DFT results

Task: estimate the r2SCAN result for ZnGa2P2S [Cmc21].
Answer: atomic volume 20 Å³/atom

Task: estimate the r2SCAN result for CsGe8H [P21/m].
Answer: atomic volume 24 Å³/atom

Q: What does PBEsol give for cubic RhSi$_2$ [Fm$\bar{3}$m, #225]?
A: The atomic volume is 15 Å³/atom.

Q: What does r2SCAN+rVV10 give for AgP2 [P21/c]?
A: The atomic volume is 19 Å³/atom.

Q: What does r2SCAN+U give for trigonal LiCrTe$_2$O$_6$ [P3, #143]?
A: The atomic volume is 14 Å³/atom.

Q: What does r2SCAN+rVV10 give for cubic SnPdTe [P2$_1$3, #198]?
A: The atomic volume is 23 Å³/atom.

Q: What does r2SCAN give for tetragonal silicon ditelluride (SiTe$_2$) [I4$_1$/acd, #142]?
A: The atomic volume is 36 Å³/atom.

Q: What does r2SCAN+rVV10 give for Mo4SiSe8 [F-43m]?
A: The atomic volume is 20 Å³/atom.